Calculated properties

Compound, Symmetry, Case, Theory, Remark, Result
Bi2S3, -, "sheet, -1% biaxial strain in its plane", SCAN, doubtful, hole mass (harmonic mean over directions) 0.600 m_e
zincblende Si0.5Sn0.5, -, -, DFT (PBE), -, volume 28 Å³ per atom
K2PdCl4, P4/mmm, -, DFT-LDA, -, lowest optical phonon at the zone centre (negative if imaginary) 95.07 cm⁻¹
CaCrMoO6, P312, keeping the CaTiMoO6 lattice, LAK, -, density of states within about 0.2 eV of the Fermi level 0.415 states/eV per atom; spin polarisation near the Fermi level 100 %; largest spin moment on one atom 2.139 μB